formula, functional, energy relative to the P63mc structure [meV/atom]
zincblende SiC, r²SCAN, 1.04